rev-vdW-DF2 gives AlCl(ad) on Rh(111) precovered with the same species at an areal density of 9.9 nm⁻² (1.01 nm² cell) (remark: the layer rearranges into a higher form than its reference, and a lower one may exist) a shortest Al-Rh distance (adsorbate Al, surface Rh) of 2.40 Å and an intra-adsorbate Al–Cl bond length of 2.13 Å.